Computed values

crystal; symmetry; system; theory; remark; result
a single Ir adatom on Ir(111) with In in a quarter of its top layer; -; -; DFT-PBEsol; "the same calculation in r2SCAN+rVV10 missed its lab check on metal adatoms; the added element's arrangement is assumed"; adsorption energy from the free atom (negative if bound) -6.135 eV
InGaZnO4 in a low-density amorphous state at 4.75 g/cm³; -; O atom (bonded to 2 In and 1 Zn at 2.00 to 2.06 Å), pristine, quenched model 1; DFT-r2SCAN; "such values missed their lab check; a learned potential made the glass"; "quadrupole coupling C_Q of ¹⁷O 4.18 MHz; field-gradient asymmetry η 0.64"
Mg/O co-substituted B1-Al0.67Sc0.33N (Mg on 8.33% of cation sites, O on 8.33% of anion sites); -; no applied stress, one SQS realization with cell contents Al28Sc16Mg4N44O4; r2SCAN+rVV10; -; "effective coordination number of O 5.7; mean bond length of O 2.144 Å; effective coordination number of N 5.8; mean bond length of N 2.098 Å"
amorphous Al2O3 with 7.2 OH per nm²; -; "bis(ethylcyclopentadienyl)ruthenium adsorbed on a full inhibitor layer of acetylacetone (enol) (bound by Hacac + OH* → C5H7O2* + H2O; 3.6 per nm²), less one molecule per cell,, 1.11 nm² cell, gas at 10 Pa"; transition-state theory on optB88-vdW//r2SCAN+rVV10; "not checked against measurements; one patch of a glass that a learned potential made; the slab has a lower form; with estimated vibrations"; log10 of the equilibrium fractional coverage by the intact molecule, ignoring reactions (250 °C) -6.1
electron-impact dissociative attachment of RhCl(NH2) gas forming Rh(NH2) and Cl⁻; -; -; B2GP-PLYP-D3(BJ)//ωB97X-D3(BJ); "not checked against measurements; a ground state's spin is unsure"; thermochemical threshold energy at 0 K -0.08 eV
amorphous In2O3; -; "H atom (of a hydroxyl; nearest O at 0.967 and 2.33 Å; its O has In at 2.16 Å (which has 5 O), In at 2.33 Å (5 O), In at 2.34 Å (6 O)) at interstitial H (charge +1; as a hydroxyl; nearest metals In at 2.7 Å, In at 2.7 Å, In at 2.7 Å, In at 2.8 Å and In at 2.9 Å)"; HSE06 on r2SCAN geometries; "such values missed their lab check, which had only other elements; a learned potential made the glass"; "quadrupole coupling C_Q of ²H 0.299 MHz; field-gradient asymmetry η 0.03"
Si-N cleavage reaction in the SiN_x wet etch by aqueous NH3 (model cluster Si(NHSiH3)2F-NHSiH3); -; 3 extra explicit H2O, [etchant] = 1 M, associative pathway; ωB97M-V/C-PCM//B3LYP-D4; "this method missed its lab check; ωB97M-V's Si-N barriers are far below those from measured etch rates"; "Gibbs energy barrier at 25 °C (largest rise from the reactants or any minimum reached first) 79.2 kJ/mol; log10 of the Eyring rate per bond in s⁻¹ (25 °C, 1 mol/L of etchant) -1.1"
Al-terminated Al3Ta(110): AlH3(N(CH3)3)* -> AlH2(N(CH3)3)* + H*; -; -; RPBE//rev-vdW-DF2; "the saddle is mainly another motion than the bond's breaking; the top lies below the separated reactants or products"; "activation barrier from the adsorbed reactant 0.14 eV; energy of the transition state relative to the gas-phase reactant -0.62 eV"
amorphous In-Ga oxide (In:Ga = 1:5); -; "Ga atom (bonded to 6 O; 3.63 Å from the defect) at an O vacancy holding one H (charge +1; as H on metal; the missing O was bonded to 1 In and 3 Ga; nearest metals Ga at 2.0 Å, In at 2.3 Å, Ga at 2.4 Å, Ga at 2.9 Å and In at 3.6 Å)"; DFT-r2SCAN; "not checked against measurements; a learned potential made the glass; without the cell's charged background, about 0.2 eV higher per unit of positive charge; with the core hole its sign may differ"; "initial-state Ga 1s binding-energy shift (relative to its element's mean in the defect-free film) -0.47 eV; initial-state Ga 1s binding-energy shift (relative to the same atom without the defect) -0.07 eV"
H2O on O-capped TiN(111), one full O layer on the next layer's N sites; -; associative (non-dissociative) adsorption at 1.08 nm⁻²; RPBE; an idealized termination; shortest bond from adsorbate O to surface Ti 2.42 Å
SiO2 on Si(001) under 1.5% biaxial compression; -; Si dangling bond (backed by three Si, a model of the Pb1 centre) near the interface, Si side of interface 1, d = 1.0 Å; DFT-HSE06; one site in one model; "net spin moment (charge state 0) 1 μB; length of the Si atom's shortest bond, to Si (charge state 0) 2.299 Å; intrinsic atomic orbital (IAO) charge of the Si atom (charge state 0) -0.11 e; largest Hirshfeld spin of one atom, on Si (charge state 0) 0.56 μB"
3C-carborundum; F-43m, cubic; Mn_i defect; DFT-r2SCAN; -; "distance from the Mn atom to its nearest neighbour, C (charge +2) 1.96 Å; distance from the Mn atom to its nearest neighbour, Si (charge +1) 2.06 Å"
atomic silicon overlayer on the molybdenum (111) surface; -; supercell area of 1.2 nm²; r2SCAN+rVV10//rev-vdW-DF2; lies above a mixture of thinner and denser layers in rev-vdW-DF2; mean formation energy per adsorbate (2.5 per nm², against SiH4(g) and H2(g)) -2.06 eV
amorphous Si3N4 with 4.3×10¹⁴ cm⁻² NH2 and 4.3×10¹⁴ cm⁻² NH; -; WOCl4 adsorbed, surface cell area 1.16 nm²; transition-state theory on rev-vdW-DF2//r2SCAN+rVV10; "not checked against measurements; includes a surface proton's move; one patch of a glass that a learned potential made; the slab has a lower form"; "Arrhenius activation energy of molecular desorption (250 °C) 1.70 eV; log10 of the rate constant of molecular desorption in s⁻¹ (150 °C) -1.7; log10 of the rate constant of molecular desorption in s⁻¹ (250 °C) 2.2; log10 of the rate constant of molecular desorption in s⁻¹ (350 °C) 4.8; log10 of the rate constant of molecular desorption in s⁻¹ (450 °C) 6.7"
amorphous ternary oxide containing gallium and zinc in a mole ratio of 1 to 1; -; "O atom (bonded to 2 Ga and 2 Zn; to 2 Ga and 1 Zn without the defect; 3.12 Å from the defect) at an O vacancy (charge 0; the missing O was bonded to 2 Ga and 1 Zn; nearest metals Zn at 1.6 Å, Ga at 1.6 Å, Ga at 2.7 Å, Zn at 3.7 Å and Ga at 3.7 Å)"; HSE06 on r2SCAN geometries; "such values missed their lab check; a learned potential made the glass"; quadrupole coupling C_Q of ¹⁷O 5.43 MHz
Cu (111), bare; -; "reaction Hf(NEtMe)4 → Hf(NEtMe)3* + NEtMe* (Hf(NEtMe)4 = tetrakis(ethylmethylamido)hafnium) at a full inhibitor layer of acetic acid (bound by AcOH → C2H3O2* + ½ H2; 6.7 per nm²), less one molecule per cell,, surface cell area 1.48 nm²"; optB88-vdW//r2SCAN+rVV10; "not checked against measurements; the inhibitors move aside, over an unknown barrier"; "transition-state energy (relative to the separated reactants) 0.35 eV; activation barrier (from the adsorbed state) 1.33 eV; shift of the transition-state energy by the inhibitor (inhibited less uninhibited surface, each at its best site) 1.45 eV; reaction energy (from the separated reactants to the adsorbed products) -1.28 eV"
aqueous half-reaction [Fe(OH)4]⁻ + H⁺ + e⁻ ⇌ [Fe(OH)3(H2O)]⁻; -; -; r2SCAN-D4/SMD//B3LYP-D4 with 12 explicit outer waters; the method's mean absolute error on like measurements is 0.30 V; standard reduction potential vs SHE -0.27 V
the gas-phase dissociation cyclohexene → C6H9 (SMILES [CH]1C=CCCC1) + H; -; -; ωB97M-V//ωB97X-D3(BJ); not checked against measurements; bond dissociation energy at 0 K 3.53 eV
rhombohedral aluminium trifluoride; -; Ta_Al defect; DD-RSH-CAM; "spin-orbit coupling matters here, and is left out; less sure for a partly filled d or f shell; the host's gap may be too wide"; "transition level above valence band (-1/-2) 13.43 eV; transition level below conduction band (-1/-2) 2.08 eV"
w-AlN:Sb with Sb at 16.7% of cation sites; -; no applied stress, one SQS realization with cell contents Al40Sb8N48; DFT-PBEsol; the same calculation in HSE06 missed its lab check; computed band gap (counting any defect levels) 0.52 eV
lone copper atom on a free-standing one-layer GaS membrane with one missing S atom in the top face; -; as adsorbed, incident from above; r2SCAN+rVV10; -; "Bader charge of Cu -0.15 e; Hirshfeld moment of Cu 0.24 μB; net spin moment 1 μB; shortest Cu-Ga distance 2.34 Å"
gas-phase dissociative electron attachment e⁻ + c-C5F8 → C5F7 (SMILES F[C]1C(F)=C(F)C(F)(F)C1(F)F) + F⁻; -; parent molecule: octafluorocyclopentene; ωB97M-V//ωB97X-D3(BJ); not checked against measurements; thermochemical threshold energy at 0 K 1.21 eV
monoclinic hafnium(IV) oxide; -; In_Hf defect, charge +1, spin 1, about C1 symmetry, nucleus: O with 2 Hf at 2.14 to 2.29 Å and 1 In at 2.21 Å, with the most spin; DD-PBE0 on HSE06 geometries; a lower, rearranged state exists; "isotropic ¹⁷O hyperfine coupling a -22.3 MHz; axial ¹⁷O hyperfine coupling b (A∥ = a + 2b) -59.8 MHz; quadrupole coupling eQVzz/h of ¹⁷O -13.6 MHz; net spin on the atom (in its Voronoi cell) 0.819 electrons"
Si(100)-(2×1), with one NH2 and one H on each dimer, and every NH2 on the same side of the row; -; "band of the antisymmetric Hf-Cl stretch of Cl bonded to Hf (mixed with the motion of the slab's own bonds; one mode per cell) at the reacting site after the step N-H* + HfCl4 → N-HfCl3* + HCl, 1.2 nm² cell"; rev-vdW-DF2; "not checked against measurements; the product may have lower forms; less sure, as it couples to atoms that were held"; infrared intensity (per cell, field normal to the surface) 1.6 km/mol